Computed values

AgO₄I (I-42m, No. 121), under biaxial strain of +0.5% in the (001) plane / PBE+D3(BJ) / lattice constant a: 5.246 Å / lattice constant c: 7.079 Å / density: 5.093 g/cm³ / mean distance to the nearest neighbour: 1.918 Å / shortest distance from O to its first shell of neighbours: 1.811 Å / longest distance from O to its first shell of neighbours: 1.811 Å; vs experiment: unstrained AgO4I (I41/a): density 5.57 g/cm³
Cu₆InSn (Pmm2, No. 25) / DFT-PBE / lattice constant a: 2.976 Å / lattice constant b: 8.192 Å / density: 8.193 g/cm³ / mean distance to the nearest neighbour: 2.589 Å
Sn₃Si₃P₈ (P-6, No. 174), at 1.5 GPa / DFT-PBEsol / lattice constant a: 10.06 Å / lattice constant c: 3.830 Å / density: 3.404 g/cm³ / mean distance to the nearest neighbour: 2.321 Å / shortest distance from Si to its first shell of neighbours: 2.228 Å / longest distance from Si to its first shell of neighbours: 2.292 Å
GeSi₃O₈ (C2, No. 5), under biaxial strain of -0.8% in the (001) plane / DFT-PBEsol / lattice constant a: 7.058 Å / lattice constant b: 7.053 Å / lattice constant c: 7.003 Å / density: 2.714 g/cm³ / mean distance to the nearest neighbour: 1.634 Å / shortest distance from Ge to its first shell of neighbours: 1.741 Å
Hf₃SSe₅ (P3m1, No. 156), at 4 GPa / PBE+D3(BJ) / lattice constant a: 3.624 Å / lattice constant c: 17.25 Å / density: 8.147 g/cm³ / mean distance to the nearest neighbour: 2.611 Å / shortest distance from Se to its first shell of neighbours: 2.635 Å / longest distance from Se to its first shell of neighbours: 2.649 Å
LaY₂LuO₆ (Cm, No. 8) / DFT-PBE / lattice constant a: 13.48 Å / lattice constant b: 3.545 Å / lattice constant c: 6.760 Å / density: 6.734 g/cm³ / mean distance to the nearest neighbour: 2.241 Å / β of the conventional cell: 116.2 °
VAg₃ (Pm-3m, No. 221), [111] axis strained uniaxially by -0.5% / DFT-PBE / lattice constant a: 4.132 Å / density: 8.819 g/cm³ / mean distance to the nearest neighbour: 2.915 Å / shortest distance from Ag to its first shell of neighbours: 2.915 Å / longest distance from Ag to its first shell of neighbours: 2.928 Å / mean transverse strain: 0.148 %
Cu2AlGaS4 (I-4), -3% biaxial strain in the (001) plane / DFT-PBE / lattice constant a: 5.193 Å / lattice constant c: 10.96 Å / density: 3.956 g/cm³ / mean distance to the nearest neighbour: 2.282 Å / shortest distance from Ga to its first shell of neighbours: 2.306 Å / longest distance from Ga to its first shell of neighbours: 2.306 Å